Computed values

[DFT-r2SCAN] P on Si's site with added H near the interface of nitrided SiO2 on the polar faces of 4H-SiC, d = 5.8 Å into 4H-SiC, interface 1, 4H-SiC (0001) (Si face)/nitrided SiO₂ (remark: one site in one model; the passivant doesn't stay bonded at the defect; the same calculation in HSE06 missed its lab check): E_t − E_v (+2/0), 4H-SiC = 0.97 eV
[ωB97M-V/C-PCM//B3LYP-D4] oxidation of the Al–Sb bond in the AlSb cluster model AlCl₂(H₂O)-SbH₂ by H₂O₂ in aqueous solution, 3 extra explicit H2O, [etchant] = 1 M, multistep oxidation pathway (remark: this method missed its lab check; the change with temperature is unreliable; the metal has fewer neighbors than in many solids, so may react far more easily than its film; the metal may hold too few waters; ωB97M-V's barriers on metals are below measured ones): log₁₀(k_TST/s⁻¹) per bond (80 °C, [etchant] = 1 M) = 6.3
[r²SCAN on r²SCAN+rVV10 geometries] β-Si₃N₄ (0001) surface without adsorbates, C atom (in C10H29N5Ta; bonded to 3 H and N; C-N 1.46 Å; one of 7 alike) of reacted Ta(NMe2)5 (split into C8H23N4Ta (on N and Si), H (on N) and C2H6N (on Si)), adsorption density 0.67 nm⁻² (remark: the surface is metastable, as it has a lower form; other products may be lower): Bader charge on C in the ground state = 0.42 e, QTAIM charge of C in the presence of the core hole, including the hole's charge = -0.77 e, number of electrons gained by the adsorbate on core-hole formation from Bader analysis, which overestimates the charge transfer = 0.19, max–min spread in initial-state C 1s chemical shifts among like atoms = 0.68 eV
[HSE06 on r²SCAN geometries] added Pd atom in a-HfO₂, E_F − E_VBM = E_g/2 (remark: not checked against measurements; a learned potential made the glass): ground-state charge state = 0.00 e
[r²SCAN+rVV10] (Ti, C)-codoped Al₀.₆₇Sc₀.₃₃N in the layered hexagonal structure (buckling fixed at zero, 8.33% cation and 8.33% anion substitution, respectively), fully relaxed Al₂₈Sc₁₆Ti₄C₄N₄₄ supercell, one special quasi-random structure: mean Bader charge on Al atoms = 2.50 e, mean Bader charge on Sc atoms = 1.86 e, mean Bader charge on Ti atoms = 1.95 e, mean Bader charge on N atoms = -2.24 e, mean Bader charge on C atoms = -2.27 e
[RPBE on r²SCAN+rVV10 geometries] SrMoO₃(001)/BaTiO₃(001)/SrRuO₃(001) stack, listed top to bottom, with both electrodes SrO-terminated and tetragonal P4mm BaTiO₃, short-circuited, 17 cation planes thick, ending in TiO2, cubic perovskite SrRuO3 and cubic perovskite SrMoO3 strained to fit the film, abrupt single-domain model, polarized away from the top interface (remark: not checked against measurements; sensitive to the k-mesh; sensitive to spin; a band edge is near the Fermi level in r2SCAN+rVV10, so carriers may spill into the film): out-of-plane internal field E_int in the film (positive if parallel to the polarization) = -0.8 MV/cm
[DFT-r2SCAN] AlP (F-43m), (111) surface, 19.0 Å slab, relaxed in the 1×1 cell, cut between atomic planes 2.37 Å apart, with Al outermost on one side and P on the other, on the side cut with P outermost, for the Al atom 0.66 Å below the outermost atom (remark: may depend on the slab's thickness): outward displacement from the ideal bulk position = 0.04 Å, in-plane shift Δr_∥ from the bulk lattice site = 0.00 Å, q_Bader = 2.13 e, d_min(Al-P) = 2.329 Å, atomic magnetic moment = 0.01 μ_B
[rev-vdW-DF2] AlCl3 adsorbed on Al-terminated RuAl(100) precovered with 11.2 CO per nm², 1.07 nm² cell (remark: this method missed its lab check on clean surfaces; it may split as it lands): adsorption energy (negative values indicate binding) = -0.29 eV
[r²SCAN with a full core hole] amorphous In-Ga-Zn-O (In:Ga:Zn = 4:1:1), O atom (neighbours Ga at 1.93 Å (which has 4 O), In at 2.11 Å (5 O), In at 2.13 Å (5 O), In at 2.24 Å (6 O)), no defects, quench #5, broadening = 1 eV, energy calibrated to expt. ZnO peak (remark: not checked against measurements; a learned potential made the glass): X-ray absorption cross-section σ at O K-edge peak 1 of 5 = 1.08 Mb, O K-edge XAS peak cross-section (peak 2 of 5) = 0.72 Mb, maximum cross-section of the 3rd of 5 peaks in the O K-edge absorption spectrum = 0.82 Mb, O K-edge XAS peak cross-section (peak 4 of 5) = 0.45 Mb, O K-edge XAS peak cross-section (peak 5 of 5) = 0.47 Mb
[optB86b-vdW] antiparallel bilayer of GaSe-type AlS on PtS2 midway between AbC AccA and AbC BaaB stacking, registry given bottom first, anions in caps, strained to a shared lattice constant a (remark: not checked against measurements): energy relative to AbC AccA stacking = 18.15 meV per unit cell, perpendicular distance between facing atomic planes of neighbouring layers = 3.156 Å, electrostatic potential offset between vacuum plateaus (top minus bottom) = 175.0 mV
[rev-vdW-DF2] OH-terminated 4H-SiC(0001) (one OH per surface Si atom), band of the Si-O stretch of OH bonded to Si (the lower in wavenumber of 2 such; 10 modes per cell) at the reacting site before the step O-H* + HfCl4 → O-HfCl3* + HCl, 1.0 nm² surface cell (remark: not checked against measurements; an idealized termination): infrared intensity per cell for polarization perpendicular to the surface = 0.6 km/mol
[DFT-PBEsol] Mn diffusion along the coincidence interface of Cu(111) with N-terminated WC-type TaN(0001), matched at 4:3 surface cells, rotated by 30°, TaN strained by -0.6% and -0.6% (remark: the same calculation in r2SCAN missed its lab check; an idealized interface): relative energy of substitutional Mn, referenced to the most stable Mn state there = 0.00 eV, substitutional manganese–copper vacancy pair energy relative to the most stable manganese state there = 0.45 eV
[r²SCAN+rVV10] H-terminated diamond(111) with one H per top C atom, etch step (*C)3CH + I(g) → (*C)3C• + HI(g) (I• taking H), 0.88 nm² supercell (remark: this method missed its lab check on barriers; no saddle was found; semilocal DFT tends to lower or remove radicals' barriers; the gas has taken charge in one state, which semilocal DFT tends to put too low): intrinsic activation energy (relative to the adsorbed reactant) = 1.75 eV
[r²SCAN+rVV10] bare Ta(110), etch step HBr(g) → Br (on 3 Ta) + H (on 3 Ta) (HBr breaking its H-Br bond), 1.23 nm² cell (remark: not checked against measurements): E(lowest product found) − E(separated reactants) for the same dissociation (product bonding may differ from the equation) = -4.16 eV
[LAK on r²SCAN geometries] amorphous In-Ga-Zn-O (In:Ga:Zn = 3:2:1), O atom (bonded to 3 In and 1 Zn; 2.49 Å from the defect) at an O vacancy (charge 0; the missing O was bonded to 4 In; nearest metals In at 1.7 Å, In at 2.1 Å, In at 2.1 Å, In at 2.3 Å and Ga at 3.3 Å) (remark: such values missed their lab check; a learned potential made the glass): oxygen-17 quadrupolar coupling C_Q = 3.89 MHz
[r²SCAN+rVV10] non-crystalline AlN, reaction Al-N + H2S → Al-SH + H-N of one molecule with one Al-N bond, one representative 1.97 Å bond, the attacked aluminum having 4 N neighbours and the leaving N having 4 Al neighbours at 89°, 107° and 112° from the bond, before exposure to the molecule (remark: a learned potential made the glass): atoms-in-molecules (AIM) charge on the Al undergoing attack = 2.41 e, q_Bader(leaving N) = -2.39 e